DFT results

r²SCAN+rVV10 predicts that hexagonal PtSb(10$\bar{1}$1) on top of cubic PbTe(100) (remark: this method failed a lab check: work of separation) has an ideal work of separation (W$_{sep}$) of 1.07 J/m².

r²SCAN+rVV10 predicts that tetragonal Zr$_{5}$Te$_{4}$(110) on top of hexagonal La(0001) has an ideal work of separation (W$_{sep}$) of 1.53 J/m², a smallest cross-interface atomic separation of 3.07 Å and a ΔΦ (Zr$_{5}$Te$_{4}$ relative to La) of 0.200 eV.

r²SCAN+rVV10 gives cubic GaN(110) on top of trigonal SrMg$_{2}$Bi$_{2}$(10$\bar{1}$1) an ideal work of separation (W$_{sep}$) of 1.37 J/m², a smallest cross-interface atomic separation of 2.04 Å and an interface dipole potential step ΔV of 1.07 eV.

r²SCAN+rVV10 predicts that tetragonal Ni$_{2}$B(101) on top of monoclinic LuNbO$_{4}$(110), lattice match 2 (remark: this method failed a lab check: work of separation) has an ideal work of separation (W$_{sep}$) of 1.34 J/m².